compound & system & functional & remark & result \\
\hline
amorphous Si$_3$N$_4$ with 4.3 NH$_2$/nm² and 4.3 NH/nm² & band of the symmetric N-C stretch of CH3 bonded to N (the lower in wavenumber of 2 such; one mode per cell) at the reacting site after the step N-H* + Hf(NMe2)4 → N-Hf(NMe2)3* + HNMe2, cell area 1.2 nm² & DFT (PBEsol) & one small patch, and a learned potential made the glass; the product may have lower forms & average length of the bonds undergoing the stretching vibration 1.474 angstrom \\
gas-phase reaction Ga(C$_2$H$_5$)$_2$Cl + HCl → Ga(C$_2$H$_5$)Cl$_2$ + C$_2$H$_6$ & - & PBE0-D3(BJ)//ωB97X-D3(BJ) & - & ΔH$_{rxn}$ at 298 K -130.6 kJ/mol \\